First-principles data

second intermediate in the aqueous cleavage of the Si-H bond of SiH(SiH3)F-H (a cluster model of silicon) by OH⁻, 3 further explicit waters, etchant at 1 mol/L, associative path; at this point: with the bond broken and a new group on the center
functional: ωB97M-V/SMD//B3LYP-D4
IAO charge on the central Si atom: 1.27 e
IAO partial charge of the leaving hydrogen atom: -0.49 e
new-bond Si–O Wiberg index: 0.87

the second intermediate in the aqueous cleavage of the Si-Ge bond of Si(OH)2-Ge on an edge of a ten-atom cage cut from silicon and capped with H, as on a (100) face, with Si elsewhere (a cluster model of SiGe) by HF, 3 further explicit waters, etchant at 1 mol/L, associative path; at this point: with the bond broken and a new group on the center
functional: ωB97M-V/SMD//B3LYP-D4
IAO charge on the central Si atom: 1.62 e
IAO partial charge of the leaving germanium atom: -0.47 e
new-bond Si–F Wiberg index: 0.62